Simulation summary

| Formula | Symmetry | Case | Method | Remark | Result |
|---|---|---|---|---|---|
| orthorhombic Ti2MoGe2Si4 | C222 | +1.5% biaxial strain in (100), no Poisson relaxation | r²SCAN | - | density of states N(E) averaged over approximately E_F ± 0.2 eV 0.302 states/eV per atom; E(ε) − E(0) 8.240 meV/atom; avg. in-plane stress (+ = tension) 6.005 GPa |
| C2H6Br5SeTa | Cmc21 | +0.8% biaxial strain in the (100) plane | DD-r²SCANH | - | computed band gap 4.04 eV |
| rutile VO2 | - | -1.5% axial strain in the [110] direction | HSE12 | - | net magnetization 0.33 Bohr magnetons per atom |
| rhombohedral sodium vanadium telluride (Na3VTe4) | R3m | - | HSE06 | - | volume per atom 30.9 Å³/atom |
| tetragonal iron nickel zinc phosphide (Fe2NiZnP) | P4/mmm | - | r²SCAN | not the ground state | net magnetization 1.02 Bohr magnetons per atom |
| Zn3As2 | P-3m1 | on the lattice of Zn3Sb2 | WC | - | density of states N(E) averaged over approximately E_F ± 0.2 eV 0.266 states/eV per atom |
| Rh2ZnAuBi8 | I4/mmm | - | rev-vdW-DF2 | - | density of states N(E) averaged over approximately E_F ± 0.4 eV 0.353 states/eV per atom |
| PtZrSnSe6 | P-31c | - | PET-MAD-S 1.6 (machine-learned potential) | doubtful: it includes the strain energy of another functional's geometry | heat of formation -0.75 eV per atom |
| rhombohedral copper gold sulfide (Cu3AuS2) | R32 | - | PBEsol+U | - | computed band gap 1.37 eV |
| rhombohedral cadmium tin selenide (CdSn3Se4) | R-3m | R3m-type order, 25% pairs of dissimilar atoms | MACE-MPA-0 (machine-learned potential) | - | volume per atom 26.7 Å³/atom |
| monoclinic ordered Sn0.5Ge0.5Se | Pm | +0.75% axial strain in the [010] direction | LDA | - | effective mass of electrons 0.29 m₀ |
| Cu2Bi2TiO4SeS | Cmcm | - | MACE-MPA-0 (machine-learned potential) | - | volume per atom 15.4 Å³/atom |
| tetragonal Zr6FeNi intermetallic | I4/mmm | - | PBEsol | - | volume per atom 18.8 Å³/atom |
| C4H6Se4 | P21/c | - | vdW-DF2 | doubtful: the cells may differ in a second way, such as a distortion that only some of them made, so their differences needn't come from the stated change | computed band gap 0.00 eV |
| monoclinic La2Ir5PtCd intermetallic | Cm | - | r²SCAN | - | length of lattice vector a 9.783 Å; b-axis length 5.634 Å; c-axis length 6.368 Å; ρ 14.64 g/cm^3; mean nearest-neighbour (NN) spacing 2.705 Å; β (conventional cell) 91.18 ° |
| tetragonal PtCu2Al intermetallic | P4/mmm | - | MACE-MPA-0 (machine-learned potential) | - | lowest optical phonon frequency at Γ (imaginary shown as negative) 111.3 cm^-1 |
| tetragonal thallium lithium mercury telluride (TlLiHgTe2) | I-4m2 | - | LDA | - | harmonic average of the effective mass of holes over crystal directions 0.251 m₀; Voigt–Reuss–Hill shear modulus 9.02 GPa; VRH Young's modulus 24.87 GPa; elastic stiffness coefficient c11 57.45 GPa; elastic stiffness coefficient c12 16.72 GPa |
| tetragonal ZrCdMg2 intermetallic | P4/mmm | - | PBEsol | without LO-TO splitting | top zone-centre optical mode 275 cm^-1 |
| monoclinic Cs2CdPH | P21/m | - | PET-OMat-S (machine-learned potential) | - | heat of formation -0.27 eV per atom |
| rhombohedral Ba2AuSe2Br | R-3m | - | PBEsol | - | volume per atom 37.7 Å³/atom |
| monoclinic In6PN2Sb3 | Cm | - | r²SCAN | - | heat of formation 0.11 eV per atom |
| monoclinic nickel indium tin antimonide (Ni4In2SnSb) | Pm | - | MACE-MPA-0 (machine-learned potential) | without LO-TO splitting | top zone-centre optical mode 206 cm^-1 |
| Al2PSb | Ama2 | - | rSCAN | - | computed band gap 1.09 eV |
| trigonal Sn3Se2Te | P-3m1 | keeping the Ge3Se2Te lattice | MVS | - | computed band gap 0.00 eV |